## Ca4Cd3HgGe4 (I-42m)
SG4 results
formation energy: -0.47 eV atom⁻¹

## ZrNi5Al4 (P4/mmm), (110) surface, 6.1 Å film
r2SCAN results
electronic density of states near the Fermi level (within about 0.2 eV): 0.536 states/eV per atom

## δ3-molybdenum mononitride, Ag_{Mo} defect (site 1 of 2), 1/16 substitution
HSE06 results
energy of substitution: 4.66 eV

## Mn2Fe5Co (R3m)
PET-OMat-S (machine-learned potential) results
Hill shear modulus: 94.14 GPa
E_VRH: 213.9 GPa
C11: 279.5 GPa
C12: 30.43 GPa
C13: -20.47 GPa
C33: 343.6 GPa

## Cu4BiP10 (R3m)
r2SCAN+SOC results
electronic density of states near the Fermi level (within about 0.4 eV): 0.149 states/eV per atom

## Rb2Ag2CdHgSe4 (C222)
PET-MAD-S 1.6 (machine-learned potential) results
atomic volume: 27.7 Å³ per atom

## Sc2MgS4 (Fd-3m)
PET-OMat-S (machine-learned potential) results
formation energy: -1.79 eV atom⁻¹

## LaCoC (P42/mmc), neutral C vacancy, 24-atom cell
r2SCAN+rVV10 results
spin polarisation near the Fermi level: -32.77 %
net μ_spin per cell: 7.632 Bohr magnetons
maximum atom-resolved spin moment: 1.584 Bohr magnetons

## Sc6PTe3Se2 (C2/m), neutral Te vacancy (site 1 of 2), 36-atom cell, from the pure elements
r2SCAN results
energy of formation: 3.69 eV

## BaSr2S3 (C2/c)
r2SCAN results
formation energy: -2.46 eV atom⁻¹

## AsS2 (P2_1), Ru_{S} defect (site 8 of 8), 1/16 substitution
HSE06 results
calculated max. energy gap near E_F: 0.354 eV
calculated highest occupied to lowest unoccupied eigenvalue gap: 0.312 eV
net μ_spin per cell: 1.992 Bohr magnetons
maximum atom-resolved spin moment: 0.790 Bohr magnetons

## Ti2V2C3 (C2/m), (001) facet, film thickness 14.8 Å
HSE12s results
remark: doubtful: the cells may be in different spin or electronic states, so their differences needn't come from the stated change
electronic density of states near the Fermi level (within about 0.2 eV): 0.214 states/eV per atom

## SrPdRhGe2 (I-4m2), neutral Sr vacancy, 25-atom cell
HSE06 results
electronic density of states near the Fermi level (within about 0.4 eV): 0.461 states/eV per atom

## BaCaZnP2 (Cmc2_1)
HSE06 results
unit-cell edge length a: 4.226 Å
unit-cell parameter b: 16.86 Å
unit-cell edge length c: 7.006 Å
ρ: 4.053 g/cc
average nearest-neighbour interatomic distance: 2.713 Å
shortest nearest-neighbor distance: 2.481 Å

## Ga5AlP2Sb4 (P3m1), Cd_{Al} defect, 1/4 substitution
r2SCAN results
energy of substitution: 0.82 eV

## A15 Mo3Ge (Pm-3n)
mBEEF results
electronic density of states near the Fermi level (within about 0.4 eV): 0.489 states/eV per atom

## ZrNb4Mn5 (P4/mmm), (101) facet, film thickness 9.0 Å
PBEsol results
average nearest-neighbour interatomic distance: 2.563 Å
slab thickness d between the centres of the outermost atoms: 8.675 Å
shortest nearest-neighbor distance: 2.376 Å

## Ca2Pt3NiSi4 (P-4m2), neutral V_{Pt} defect (4-fold site), 30-atom supercell
TASK results
electronic density of states near the Fermi level (within about 0.4 eV): 0.404 states/eV per atom

## scandium thiophosphate (P-1)
rVV10 results
average electron effective mass: 0.92 m_e

## InGaTe3 (P2_1/c), (001) facet, film thickness 22.1 Å
LDA results
remark: doubtful: it includes the strain energy of another functional's geometry
surface formation energy: 0.35 J/m²

## trilithium tantalate (P2/c), N_{O} defect (5-fold site), 1/16 substitution
r2SCAN results
maximum atom-resolved spin moment: 0.523 Bohr magnetons

## RhAu2Bi4 (C2/m), neutral Au-on-Rh antisite, 28-atom cell, from the pure elements
HSE06 results
remark: doubtful: it includes the strain energy of another functional's geometry
energy of formation: 0.86 eV

## SrPtAl2 (R-3m), neutral Sr vacancy, 32-atom cell
HISS results
electronic density of states near the Fermi level (within about 0.4 eV): 0.353 states/eV per atom

## ZrAg5 (C2/m), Li_{Ag} defect (next to 12 Ag), 1/30 substitution
r2SCAN results
energy of substitution: -0.59 eV